Simulation summary

- Cu2BaP2Se6 [P-1]: r²SCAN+rVV10 electron mass (at 19° from [111]) 0.24 m_e, electron mass (at 18° from [11−1]) 0.97 m_e, electron mass (at 12° from [1−10]) 4.2 m_e
- Cr2SiO4 [Fddd]: r²SCAN+U electron mass (along a) 1.1 m_e, electron mass (along b) 1.7 m_e, electron mass (along c) 7.1 m_e
- TiOF2 [C222_1]: r2SCAN electron mass (along c) 5.5 m_e, electron mass (along a) 5.7 m_e, electron mass (along b) 17 m_e
- C32H26N2O4 [P-1]: r²SCAN+rVV10 electron mass (at 13° from [1−10]) 0.87 m_e, electron mass (at 23° from [110]) 2.2 m_e, electron mass (at 2° from the normal to the ab plane) 40 m_e